According to DFT-r2SCAN, Hf3 Ru2 V1 (space group P4/mmm, No. 123) has an average Bader volume per Hf atom of 14.4 Å^3, an average Bader volume per V atom of 17.8 Å^3 and an average Bader volume per Ru atom of 21.9 Å^3.
At the DFT-r2SCAN level, C1 Rh1 V2 (space group R3̄m, No. 166) shows an average Bader volume per V atom of 8.7 Å^3, an average Bader volume per Rh atom of 18.1 Å^3 and an average Bader volume per C atom of 10.0 Å^3.
According to DFT-r2SCAN, Ga1 N1 Pt1 Sr2 (space group P2₁/m, No. 11) has an average Bader volume per Sr atom of 19.6 Å^3, an average Bader volume per Pt atom of 37.8 Å^3, an average Bader volume per Ga atom of 17.2 Å^3 and an average Bader volume per N atom of 19.5 Å^3.
According to DFT-r2SCAN, Bi1 O6 Ra2 Sc1 (space group Fm3̄m, No. 225) has an average Bader volume per Ra atom of 24.8 Å^3, an average Bader volume per Bi atom of 12.1 Å^3, an average Bader volume per Sc atom of 8.4 Å^3 and an average Bader volume per O atom of 13.7 Å^3.
At the DFT-r2SCAN level, Au3 Sb4 Sc3 (space group I4̄3d, No. 220) shows an average Bader volume per Sc atom of 12.3 Å^3, an average Bader volume per Au atom of 25.5 Å^3 and an average Bader volume per Sb atom of 27.5 Å^3.
According to r2SCAN+rVV10, Br5 Cd1 Cs1 Sr1 (space group C2/c, No. 15) has an average Bader volume per Cs atom of 40.1 Å^3, an average Bader volume per Sr atom of 19.6 Å^3, an average Bader volume per Cd atom of 21.5 Å^3 and an average Bader volume per Br atom of 44.8 Å^3.
According to DFT-r2SCAN, Al1 Ru2 Y2 (space group Cmce, No. 64) has an average Bader volume per Y atom of 15.8 Å^3, an average Bader volume per Ru atom of 28.9 Å^3 and an average Bader volume per Al atom of 10.5 Å^3.
At the DFT-r2SCAN level, LaGaPoO6 (space group P-31c) shows an average Bader volume per La atom of 19.4 Å^3, an average Bader volume per Ga atom of 7.0 Å^3, an average Bader volume per Po atom of 11.7 Å^3 and an average Bader volume per O atom of 14.8 Å^3.
According to DFT-r2SCAN, pyrochlore Lu₂Ti₂O₇ has an average Bader volume per Lu atom of 11.7 Å^3, an average Bader volume per Ti atom of 6.7 Å^3 and an average Bader volume per O atom of 12.6 Å^3.
At the r2SCAN+U level, F1 O1 Pu1 (space group P4/nmm, No. 129) shows an average Bader volume per Pu atom of 18.2 Å^3, an average Bader volume per O atom of 13.6 Å^3 and an average Bader volume per F atom of 13.7 Å^3.
At the DFT-r2SCAN level, La2ZnAl7 (space group P4mm) shows an average Bader volume per La atom of 23.7 Å^3, an average Bader volume per Zn atom of 24.8 Å^3 and an average Bader volume per Al atom of 19.2 Å^3.
According to DFT-r2SCAN, Am1 F1 Mo2 O7 (space group P2/c, No. 13) has an average Bader volume per Am atom of 17.4 Å^3, an average Bader volume per Mo atom of 9.7 Å^3, an average Bader volume per O atom of 15.8 Å^3 and an average Bader volume per F atom of 17.2 Å^3.
At the DFT-r2SCAN level, Sc3Hf2Zn3 (space group Immm) shows an average Bader volume per Sc atom of 12.5 Å^3, an average Bader volume per Hf atom of 23.3 Å^3 and an average Bader volume per Zn atom of 24.0 Å^3.
According to DFT-r2SCAN, Ni6 Pd1 Pt12 (space group R3̄, No. 148) has an average Bader volume per Ni atom of 10.2 Å^3, an average Bader volume per Pd atom of 13.3 Å^3 and an average Bader volume per Pt atom of 16.1 Å^3.
At the DFT-r2SCAN level, Ba2 Ir3 O12 Ru1 (space group Cm, No. 8) shows an average Bader volume per Ba atom of 28.0 Å^3, an average Bader volume per Ru atom of 9.6 Å^3, an average Bader volume per Ir atom of 11.3 Å^3 and an average Bader volume per O atom of 12.9 Å^3.
At the DFT-r2SCAN level, In6 Ni6 Sr1 (space group Immm, No. 71) shows an average Bader volume per Sr atom of 16.6 Å^3, an average Bader volume per Ni atom of 14.5 Å^3 and an average Bader volume per In atom of 19.1 Å^3.